Simulation summary

Within LDA, a 4-layer stack of BN in Ab Bc Ab Ba stacking (site letters run upward through the stack, cations lowercase and anions uppercase) (remark: not checked against measurements) is found to have an energy of the valence band top measured from the vacuum level above of -6.134 eV and an E_C − E_vac,top of -1.953 eV.
a 4-layer stack of WS2 in AbA CaC AbA BaB stacking (sites lettered from the bottom, anions in capitals) was studied in LDA (remark: not checked against measurements), where its energy of the valence band top measured from the vacuum level above equals -5.334 eV and its E_C − E_vac,top equals -4.330 eV.
a 5-layer stack of WSe2 in AbA CaC BcB CbC BaB stacking (sites lettered from the bottom, anions in capitals) was studied in rev-vdW-DF2 (remark: not checked against measurements), where its energy of the valence band top measured from the vacuum level above equals -5.111 eV and its E_C − E_vac,top equals -4.074 eV.
Within rev-vdW-DF2, the AbA BcB CbC BaB polytype of 4-layer MoS2 (site letters run upward through the stack, cations lowercase and anions uppercase) (remark: not checked against measurements) is found to have an energy of the valence band top measured from the vacuum level above of -5.618 eV and an E_C − E_vac,top of -4.635 eV.